{"compound": "galena (PbS)", "space_group": "Fm-3m", "system": "ε_[001] = +2.4%, uniaxial", "experimental value": "unstrained PbS (Fm-3m): density 7.5 g/cm³ (300 K)", "method": "r2SCAN", "density [g/cm³]": 7.342, "average nearest-neighbor distance ⟨dNN⟩ [Å]": 2.976, "d_min(Pb–first shell) [Å]": 2.976, "longest center-to-vertex distance in the Pb coordination polyhedron [Å]": 3.055, "mean transverse normal strain [%]": -0.262}
{"compound": "Cd4S2SeTe", "space_group": "P3m1", "system": "P3m1 ordered phase, 30% dissimilar pairs", "method": "Stillinger-Weber (force field)", "E_rel (reference: P3m1 ordering, 40% unlike pairs) [meV atom⁻¹]": -0.140}
{"compound": "NbTaK2O6", "space_group": "P4/mmm", "method": "PBEsol", "cell length a [Å]": 3.988, "lattice parameter c [Å]": 7.977, "density [g/cm³]": 5.864, "average nearest-neighbor distance ⟨dNN⟩ [Å]": 2.157}
{"compound": "rhombohedral FeBiO3", "system": "+3% equibiaxial strain in (0001), other strain components zero", "experimental value": "unstrained FeBiO3 (R3c): ordered moment 3.8 μB (for Fe, approximate)", "method": "PBEsol", "maximum spin magnetic moment on a single atom [Bohr magnetons]": 3.668}
{"compound": "Ni3Mo", "space_group": "Pmmn", "method": "r2SCAN", "average DOS within approximately ±0.2 eV of the Fermi level [states/eV per atom]": 0.718}
{"compound": "Zn2SSe", "space_group": "P-4m2", "system": "+0.8% biaxial strain in the (110) plane", "method": "revPBE+D3", "remark": "without LO-TO splitting", "maximum zone-center phonon frequency (no LO-TO splitting) [cm⁻¹]": 307}
{"compound": "MnK2F4", "space_group": "I4/mmm", "method": "r²SCAN+rVV10", "calculated energy band gap [eV]": 3.0}
{"compound": "Hg5SSe4", "space_group": "R3m", "system": "-2% uniaxial strain along [0001]", "method": "PBEsol", "energy difference ΔE with respect to the unstrained lattice [meV atom⁻¹]": 2.109, "uniaxial stress σ (positive in tension) [GPa]": -1.177}
{"compound": "CrAuTe2", "space_group": "P-3m1", "system": "-1% equibiaxial strain in (11-20)", "method": "PBE", "cell length a [Å]": 4.304, "lattice parameter c [Å]": 5.842, "density [g/cm³]": 8.833, "average nearest-neighbor distance ⟨dNN⟩ [Å]": 2.823, "d_min(Te–first shell) [Å]": 2.791, "longest center-to-vertex distance in the Te coordination polyhedron [Å]": 2.997}
{"compound": "CdSnO2", "space_group": "P4mm", "method": "PBE+D3(BJ)", "calculated minimum direct energy gap [eV]": 1.045}
{"compound": "WTiSi4", "space_group": "F222", "system": "+1.6% equibiaxial strain in (001)", "method": "PET-OMAD-S (machine-learned potential)", "volume [Å^3/atom]": 14}
{"compound": "Nb2SrBaO6", "space_group": "Fm-3m", "method": "LDA", "density [g/cm³]": 6.504, "average nearest-neighbor distance ⟨dNN⟩ [Å]": 2.173, "cell length a [Å]": 8.029, "Nb-site bond length averaged over the 6 nearest neighbours [Å]": 2.007}
{"compound": "TiYO3", "space_group": "Pm-3m", "method": "TPSS", "formation energy [eV per atom]": -3.1}
{"compound": "SnC8Si", "space_group": "P1", "method": "GFN1-xTB (tight binding)", "volume [Å^3/atom]": 8}
{"compound": "Hg3SeTe2", "space_group": "P3m1", "method": "PBEsol", "density [g/cm³]": 7.917, "average nearest-neighbor distance ⟨dNN⟩ [Å]": 2.740, "cell length a [Å]": 4.526, "lattice parameter c [Å]": 11.07, "Hg-site bond length averaged over the 4 nearest neighbours [Å]": 2.771}
{"compound": "VNb3C2", "space_group": "P3m1", "method": "LDA", "volume [Å^3/atom]": 13}
{"compound": "CaNaSb", "space_group": "P4/nmm", "method": "MACE-MPA-0 (machine-learned potential)", "remark": "without LO-TO splitting", "maximum zone-center phonon frequency (no LO-TO splitting) [cm⁻¹]": 198}
{"compound": "Hf5Zr2N7", "space_group": "C2/m", "method": "PET-OMAD-S (machine-learned potential)", "lowest zone-centre optic mode frequency (negative when imaginary) [cm⁻¹]": 112.0}
{"compound": "CrN", "space_group": "I4/mmm", "system": "ε_[110] = -2.4%, uniaxial", "method": "revPBE", "remark": "doubtful: it includes the strain energy of another functional's geometry", "energy difference ΔE with respect to the unstrained lattice [meV atom⁻¹]": 14.73}
{"compound": "NbTaO5", "space_group": "Pm", "method": "LDA", "remark": "doubtful", "CBM effective mass [m_0]": 0.70}
{"compound": "Ga5AlN6", "space_group": "R3", "method": "LDA", "remark": "doubtful: it includes the strain energy of another functional's geometry", "formation energy [eV per atom]": -1.1}
{"compound": "K3As5O9", "space_group": "P31m", "method": "r2SCAN", "remark": "without LO-TO splitting", "maximum zone-center phonon frequency (no LO-TO splitting) [cm⁻¹]": 857}
{"compound": "NbAl2SrO6", "space_group": "I-42m", "method": "r2SCAN", "density [g/cm³]": 5.494, "average nearest-neighbor distance ⟨dNN⟩ [Å]": 1.979, "cell length a [Å]": 5.136, "lattice parameter c [Å]": 7.572, "Nb-site bond length averaged over the 4 nearest neighbours [Å]": 2.090}
{"compound": "SnTaCa2O6", "space_group": "P4/mmm", "method": "LDA", "average DOS within approximately ±0.2 eV of the Fermi level [states/eV per atom]": 0.417}